Within DFT-r2SCAN, a Ga atom (with a share of the trapped electrons; neighbours O at 1.85, 1.86 and 1.92 Å; nearest metal Ga at 2.44 Å; 4.18 Å from the defect) at interstitial H (charge -1; as a hydroxyl; nearest metals Ga at 2.6 Å, Ga at 2.6 Å, Ga at 2.7 Å, Ga at 2.8 Å and Ga at 3.0 Å) in amorphous In-Ga oxide (In:Ga = 1:5) (remark: not checked against measurements; a learned potential made the glass; metals trap two of the electrons, and in HSE06 such forms are almost never as stable as charge +1; includes a lasting rearrangement of the glass; without the cell's charged background, about 0.2 eV higher per unit of positive charge; with the core hole its sign may differ) is found to have an initial-state Ga 1s binding-energy shift (relative to its element's mean in the defect-free film) of 0.00 eV and an initial-state Ga 1s binding-energy shift (relative to the same atom without the defect) of -0.47 eV. Within DFT-r2SCAN, a Ga atom (bonded to 5 O; 2.99 Å from the defect) at interstitial H (charge -1; as H on metal; nearest metals In at 1.8 Å, In at 1.9 Å, Ga at 2.9 Å, Ga at 3.0 Å and Ga at 3.1 Å) in amorphous indium gallium zinc oxide with an atomic ratio of In:Ga:Zn = 3:2:1 (remark: not checked against measurements; a learned potential made the glass; usually not the lowest form at this charge; includes a lasting rearrangement of the glass; without the cell's charged background, about 0.2 eV higher per unit of positive charge; with the core hole its sign may differ) is found to have an initial-state Ga 1s binding-energy shift (relative to its element's mean in the defect-free film) of 0.30 eV and an initial-state Ga 1s binding-energy shift (relative to the same atom without the defect) of 0.25 eV. Within DFT-r2SCAN, a Ga atom (bonded to 4 O; 3.74 Å from the defect) at an O vacancy holding two H (charge 0; as two H on metals; the missing O was bonded to 3 Ga; nearest metals Ga at 1.9 Å, Ga at 2.1 Å, Ga at 2.6 Å, Ga at 3.0 Å and Ga at 3.4 Å) in amorphous gallium zinc oxide with an atomic Ga:Zn ratio of 5:1 (remark: not checked against measurements; a learned potential made the glass; with the core hole its sign may differ) is found to have an initial-state Ga 1s binding-energy shift (relative to its element's mean in the defect-free film) of 0.40 eV and an initial-state Ga 1s binding-energy shift (relative to the same atom without the defect) of 0.07 eV. Within DFT-r2SCAN, a Ga atom (bonded to 5 O; 3.53 Å from the defect) at interstitial H (charge +1; as a hydroxyl; nearest metals Ga at 2.5 Å, In at 2.6 Å, Ga at 2.7 Å, Ga at 2.8 Å and In at 3.2 Å) in amorphous In-Ga oxide (In:Ga = 1:2) (remark: not checked against measurements; a learned potential made the glass; without the cell's charged background, about 0.2 eV higher per unit of positive charge; with the core hole its sign may differ) is found to have an initial-state Ga 1s binding-energy shift (relative to its element's mean in the defect-free film) of 0.22 eV and an initial-state Ga 1s binding-energy shift (relative to the same atom without the defect) of 0.13 eV. Within DFT-r2SCAN, a Ga atom (with a share of the trapped electrons; neighbours O at 1.90, 1.91 and 1.92 Å; nearest metal Ga at 2.55 Å; 1.57 Å from the defect) at an O vacancy (charge 0; the missing O was bonded to 2 In and 2 Ga; nearest metals Ga at 1.6 Å, Ga at 1.7 Å, In at 2.6 Å, In at 2.8 Å and Ga at 3.4 Å) in amorphous indium gallium oxide with an atomic In:Ga ratio of 2:1 (remark: not checked against measurements; a learned potential made the glass; includes a lasting rearrangement of the glass; with the core hole its sign may differ) is found to have an initial-state Ga 1s binding-energy shift (relative to its element's mean in the defect-free film) of 0.48 eV and an initial-state Ga 1s binding-energy shift (relative to the same atom without the defect) of 0.20 eV. A Ga atom (bonded to 4 O; 3.07 Å from the defect) at an O vacancy (charge 0; the missing O was bonded to 1 In and 2 Ga; nearest metals Ga at 1.6 Å, Ga at 1.6 Å, In at 2.9 Å, Ga at 3.1 Å and Zn at 3.1 Å) in amorphous indium gallium zinc oxide with an atomic ratio of In:Ga:Zn = 1:2:1 was studied in DFT-r2SCAN (remark: not checked against measurements; a learned potential made the glass; with the core hole its sign may differ), where its initial-state Ga 1s binding-energy shift (relative to its element's mean in the defect-free film) equals -0.01 eV and its initial-state Ga 1s binding-energy shift (relative to the same atom without the defect) equals -0.14 eV. Within DFT-r2SCAN, a Ga atom (bonded to 4 O; 3.77 Å from the defect) at an O vacancy (charge 0; the missing O was bonded to 1 In, 2 Ga and 1 Zn; nearest metals Ga at 1.5 Å, Zn at 1.7 Å, Ga at 2.3 Å, In at 2.3 Å and Ga at 3.5 Å) in amorphous indium gallium zinc oxide with an atomic ratio of In:Ga:Zn = 1:4:1 (remark: not checked against measurements; a learned potential made the glass; with the core hole its sign may differ) is found to have an initial-state Ga 1s binding-energy shift (relative to its element's mean in the defect-free film) of 0.53 eV and an initial-state Ga 1s binding-energy shift (relative to the same atom without the defect) of -0.01 eV. Within DFT-r2SCAN, a Ga atom (with a share of the trapped electrons; neighbours O at 1.91, 1.93 and 1.95 Å; nearest metal Ga at 2.45 Å; 1.14 Å from the defect) at an O vacancy with one H 2.5 Å away (charge -1; as H on metal; the missing O was bonded to 3 Ga; the metals nearest to the vacant site are Ga at 1.1 Å, Ga at 1.6 Å, Ga at 2.5 Å, Ga at 3.1 Å and Ga at 3.4 Å) in amorphous Ga2O3 (remark: not checked against measurements; a learned potential made the glass; metals trap two of the electrons; without the cell's charged background, about 0.2 eV higher per unit of positive charge; with the core hole its sign may differ) is found to have an initial-state Ga 1s binding-energy shift (relative to its element's mean in the defect-free film) of 0.29 eV and an initial-state Ga 1s binding-energy shift (relative to the same atom without the defect) of 0.32 eV.